{"formula": "CGe5HfSi5", "sg": "Cm", "xc": "PET-OMAD-S (machine-learned potential)", "lowest zone-center optical phonon frequency (negative if imaginary) [cm⁻¹]": 58.74}
{"formula": "HfO6PbSr2", "sg": "P4/m", "xc": "MACE-MPA-0+D3(BJ) (machine-learned potential)", "lowest zone-center optical phonon frequency (negative if imaginary) [cm⁻¹]": -38.38}
{"formula": "AsCl5Mg4", "sg": "P-62m", "xc": "SevenNet-l3i5 (machine-learned potential)", "lowest zone-center optical phonon frequency (negative if imaginary) [cm⁻¹]": 66.00}
{"formula": "ordered MgSn0.75Si0.25As2", "sg": "P3m1", "xc": "PBE", "lowest zone-center optical phonon frequency (negative if imaginary) [cm⁻¹]": 31.98}
{"formula": "C2MgNb", "sg": "P4/mmm", "xc": "MACE-MPA-0 (machine-learned potential)", "lowest zone-center optical phonon frequency (negative if imaginary) [cm⁻¹]": -192.3}
{"formula": "S3Se2TeZn6", "sg": "P3m1", "xc": "Stillinger-Weber (force field)", "lowest zone-center optical phonon frequency (negative if imaginary) [cm⁻¹]": 39.94}
{"formula": "K2SnBrClI4", "sg": "I4mm", "xc": "PBEsol", "lowest zone-center optical phonon frequency (negative if imaginary) [cm⁻¹]": -38.09}
{"formula": "GeSn2", "sg": "I-4m2", "xc": "PBE", "lowest zone-center optical phonon frequency (negative if imaginary) [cm⁻¹]": 41.00}
{"formula": "LaLuIn2O6", "sg": "R32", "case": "on the lattice of LaBiIn2O6", "xc": "PBEsol", "lowest zone-center optical phonon frequency (negative if imaginary) [cm⁻¹]": -161.2}
{"formula": "Mo6Ta", "sg": "Fmmm", "xc": "EAM (force field)", "lowest zone-center optical phonon frequency (negative if imaginary) [cm⁻¹]": 60.53}
{"formula": "GeIn2O7Si", "sg": "Cm", "xc": "MACE-MPA-0+D3(BJ) (machine-learned potential)", "lowest zone-center optical phonon frequency (negative if imaginary) [cm⁻¹]": 96.71}
{"formula": "MoSTe", "case": "two-dimensional crystal, strained +2% along both in-plane axes", "xc": "PBE", "lowest zone-center optical phonon frequency (negative if imaginary) [cm⁻¹]": 156.1}
{"formula": "BiPtY", "sg": "F-43m", "case": "uniaxially strained by +2% along [111], zero transverse strain", "xc": "PET-MAD-S 1.6+D3(BJ) (machine-learned potential)", "lowest zone-center optical phonon frequency (negative if imaginary) [cm⁻¹]": 105.2}
{"formula": "In3P2Sb", "sg": "I-4m2", "case": "-1% biaxial strain parallel to (110)", "xc": "PBE", "lowest zone-center optical phonon frequency (negative if imaginary) [cm⁻¹]": 40.65}
{"formula": "O3SnSr", "sg": "P4/mmm", "case": "fixed SrTiO3 cell", "xc": "CHGNet 0.3.0 (machine-learned potential)", "lowest zone-center optical phonon frequency (negative if imaginary) [cm⁻¹]": -103.2}
{"formula": "B3GaP4", "sg": "P-43m", "xc": "PET-OMAD-S (machine-learned potential)", "lowest zone-center optical phonon frequency (negative if imaginary) [cm⁻¹]": 173.3}
{"formula": "LiAu2", "sg": "P-3m1", "xc": "PBEsol", "lowest zone-center optical phonon frequency (negative if imaginary) [cm⁻¹]": 36.41}
{"formula": "2H-SnS2", "sg": "P-3m1", "case": "+5.4% shear strain between [1-100] and [0001]", "xc": "PET-OMat-S+D3(BJ) (machine-learned potential)", "lowest zone-center optical phonon frequency (negative if imaginary) [cm⁻¹]": 195.8}
{"formula": "ZrO2", "sg": "P42/nmc", "lab value": "electronic permittivity = 4.9 (tetragonal, orientation average); ZrO2 (phase not stated): size of the birefringence = 0.07; ZrO2 (tetragonal, P42/nmc): refractive index = 2.05 (film, visible region, approximate)", "xc": "PBE", "lowest zone-center optical phonon frequency (negative if imaginary) [cm⁻¹]": 73.33, "⟨ε∞⟩": 5.471, "isotropically averaged refractive index n(λ → ∞)": 2.339, "linear birefringence (e-ray index minus o-ray index)": -0.160}
{"formula": "ordered Cd0.75Zn0.25S0.75Se0.25", "sg": "R3m", "xc": "PBEsol", "lowest zone-center optical phonon frequency (negative if imaginary) [cm⁻¹]": 49.10}
{"formula": "CuIr", "sg": "P-3m1", "xc": "MACE-MPA-0 (machine-learned potential)", "lowest zone-center optical phonon frequency (negative if imaginary) [cm⁻¹]": 43.30}
{"formula": "CoPt2Si6", "sg": "Immm", "xc": "MACE-MPA-0 (machine-learned potential)", "lowest zone-center optical phonon frequency (negative if imaginary) [cm⁻¹]": 63.61}
{"formula": "Al2N6ScY3", "sg": "Pmmm", "xc": "PET-MAD-S 1.6 (machine-learned potential)", "lowest zone-center optical phonon frequency (negative if imaginary) [cm⁻¹]": -321.0}
{"formula": "ordered Zn2Sn0.5Si0.5O4", "sg": "I-4", "case": "-0.5% biaxial strain parallel to (110)", "xc": "PET-OMat-S (machine-learned potential)", "lowest zone-center optical phonon frequency (negative if imaginary) [cm⁻¹]": 84.95}
{"formula": "NbO6Sn2Zr", "sg": "R3m", "xc": "PBEsol", "lowest zone-center optical phonon frequency (negative if imaginary) [cm⁻¹]": 50.71}
{"formula": "CaEuO6Ti2", "sg": "P4/mmm", "xc": "MACE-MPA-0 (machine-learned potential)", "lowest zone-center optical phonon frequency (negative if imaginary) [cm⁻¹]": -101.0}
{"formula": "Cl2Hg", "case": "two-dimensional crystal", "xc": "PBE", "lowest zone-center optical phonon frequency (negative if imaginary) [cm⁻¹]": 11.21}
{"formula": "rutile O2Ti", "xc": "LDA", "lowest zone-center optical phonon frequency (negative if imaginary) [cm⁻¹]": 110.4}
{"formula": "C3NbSi2", "sg": "P3m1", "xc": "MACE-MPA-0 (machine-learned potential)", "lowest zone-center optical phonon frequency (negative if imaginary) [cm⁻¹]": 65.99}
{"formula": "InGaP2", "sg": "P3m1", "case": "-4.5% biaxial strain in the (0001) plane, other dimensions held", "xc": "PBEsol", "lowest zone-center optical phonon frequency (negative if imaginary) [cm⁻¹]": 35.69}
{"formula": "HgMgTe3Zn", "sg": "Imm2", "xc": "PET-OMat-S (machine-learned potential)", "lowest zone-center optical phonon frequency (negative if imaginary) [cm⁻¹]": 28.36}
{"formula": "Cu2ScV", "sg": "P4/mmm", "xc": "SevenNet-l3i5 (machine-learned potential)", "lowest zone-center optical phonon frequency (negative if imaginary) [cm⁻¹]": 144.6}